Task: estimate the r2SCAN+rVV10//rev-vdW-DF2 result for the reaction Ni(tmeda)Cl2(g) + 5/2 SiH4(g) → NiSi2(s) + tmeda(g) + 1/2 SiCl4(g) + 5 H2(g) (tmeda: tetramethylethylenediamine) (remark: this method missed its lab check, putting depositions too far uphill).
Answer: electronic reaction energy -1.68 eV, reaction free energy with each gas at 1 bar (200 °C) -3.58 eV, reaction free energy with each gas at 1 bar (300 °C) -3.92 eV and reaction free energy with each gas at 1 bar (400 °C) -4.27 eV

Task: estimate the harmonic transition-state theory on RPBE//rev-vdW-DF2 result for the reaction W(CH3C(CH2)(CH3)N)* → W* + CH3C(CH2)(CH3)N* on W(110) (remark: the saddle is mainly another motion than the bond's breaking).
Answer: log10 of the forward rate constant in s⁻¹ (200 °C) 10.4, log10 of the forward rate constant in s⁻¹ (300 °C) 10.8, log10 of the forward rate constant in s⁻¹ (400 °C) 11.0 and log10 of the backward rate constant in s⁻¹ (300 °C, per site at unit coverages) 8.8

Task: estimate the HSE06 on r2SCAN geometries result for a Zn atom (bonded to 4 O; 2.47 Å from the defect) at interstitial H (charge -1; as a hydroxyl; nearest metals Ga at 2.3 Å, Zn at 2.5 Å, Zn at 2.5 Å, Zn at 2.5 Å and Ga at 2.6 Å) in amorphous In-Ga-Zn-O (In:Ga:Zn = 4:2:3) (remark: such values missed their lab check; a learned potential made the glass; it may ionize in a larger cell; metals trap two of the electrons, and in HSE06 such forms are almost never as stable as charge +1).
Answer: quadrupole coupling C_Q of ⁶⁷Zn -16.6 MHz

Q: What does r2SCAN on r2SCAN+rVV10 geometries give for an F atom (bonded to B; F-B 1.34 Å) of intact adsorbed BF3 on low-cristobalite SiO2 (101) facet terminated by single silanols at 4.9/nm² (surface coverage 0.61 nm⁻²)?
A: The Bader charge of F (ground state) is -0.83 e, the Bader charge of F (with the core hole, counting its charge) is 0.01 e and the adsorbate's gain of Bader electrons with the core hole (which overstates the charge transfer) is 0.09.

Task: estimate the HSE result for a vacancy–H defect pair (V_Si–H_i) in 4H-SiC (4H polytype, charge -1, spin 1, on the hexagonal site of Si, about C3v symmetry, nucleus: C with 4 Si at 1.88 to 1.90 Å, 2.97 Å from the atom with the most spin, mean of 3 alike).
Answer: isotropic ¹³C hyperfine coupling a 4.60 MHz, axial ¹³C hyperfine coupling b (A∥ = a + 2b) 1.29 MHz, net spin on the atom (in its Voronoi cell) 0.022 electrons, net s spin on the atom (in its PAW sphere) 0.002 electrons and net p spin on the atom (in its PAW sphere) 0.013 electrons

Task: estimate the rev-vdW-DF2//r2SCAN+rVV10 result for the reaction SiHCl3(g) → SiHCl2* + Cl* (dissociative adsorption) at two neighbouring atoms of a step's edge (bare Si and bare Si) on stepped Si(001)-(2×1) with nonrebonded SB steps, H-terminated except at the reaction site (periodic surface cell, 4.73 nm²) (remark: r2SCAN+rVV10 missed its lab check on barriers; a higher saddle may lie on the way; a spin crossing wasn't calculated).
Answer: activation barrier (from the adsorbed state) 0.36 eV, transition-state energy (relative to the separated reactants) -0.03 eV, reverse barrier 2.36 eV and overall barrier (largest rise from any state to a later one) 0.36 eV

Task: estimate the transition-state theory on optB88-vdW//r2SCAN+rVV10 (no better than guessing on published processes) result for the initial uptake of isopropoxodimethylaluminium with no inhibitor on bare tungsten(110) versus amorphous SiO2, OH coverage 4.1 nm⁻² (precursor pressure of 10 Pa) (remark: r2SCAN+rVV10 missed its lab check on sticking probabilities; first steps on ideal surfaces, not a film's selectivity; one patch of a glass that a learned potential made; the reference surface relaxed to a lower form; the slab has a lower form; this approach missed its lab check on selectivity; uptake on SiO2 may be too high; uptake on W(110) may be too high).
Answer: log10 of the uptake rate on W(110) over that on SiO2 (150 °C) 0.0, log10 of the uptake rate on W(110) over that on SiO2 (250 °C) 0.0 and log10 of the uptake rate on W(110) over that on SiO2 (350 °C) 0.0

Q: What does non-spin-polarized r2SCAN+rVV10//rev-vdW-DF2 give for the formation of CH* and C2* from CHCC* on RhAl(110) (remark: the same calculation in rev-vdW-DF2 missed its lab check; these minima needn't be the lowest)?
A: The forward barrier from the local minimum just before the transition state is 1.182 eV and the reverse barrier from the local minimum just after the transition state is 0.614 eV.

Q: What does rev-vdW-DF2//r2SCAN+rVV10 give for the reaction Mo(CO)6 → Mo(CO)5* + CO* at a full inhibitor layer of trimethoxy(phenyl)silane (bound by SiPh(OMe)3 → SiC9H13O3* + ½ H2; 1.3 per nm²), less one molecule per cell, on bare Mo(110) surface (simulation cell cross-section 1.54 nm²) (remark: not checked against measurements)?
A: The reaction energy (from the separated reactants to the adsorbed products) is -5.74 eV.

Task: estimate the GGA-PBEsol result for the Cu vacancy on fcc Cu(110) (in a larger cell of 160 sites, ideal cut) (remark: the same calculation in r2SCAN missed its lab check on pure metals' adatoms).
Answer: migration barrier (along [-110]) 0.65 eV and migration barrier (across [-110]) 0.89 eV

Q: What does DD-PBE0 on HSE06 geometries give for Mg substituting for In (Mg_In) in bixbyite In2O3 [Ia-3] (charge 0, spin 1/2, on the In site with 6 O at a mean 2.19 Å, about C2 symmetry, nucleus: Mg with 6 O at 2.09 to 2.17 Å, part of the defect, 2.09 Å from the atom with the most spin) (remark: a lower, rearranged state exists)?
A: The net spin on the atom (in its Voronoi cell) is -0.008 electrons.

Task: estimate the r2SCAN+rVV10//rev-vdW-DF2 result for atomic carbon overlayer on the ruthenium (10-11) surface (cell cross-section 0.93 nm^2).
Answer: mean formation energy per adsorbate (1.1 per nm², against CH4(g) and H2(g)) 0.51 eV, mean formation energy per adsorbate (4.3 per nm², against CH4(g) and H2(g)) 0.79 eV, mean formation energy per adsorbate (5.4 per nm², against CH4(g) and H2(g)) 0.96 eV and mean formation energy per adsorbate (7.6 per nm², against CH4(g) and H2(g)) 1.29 eV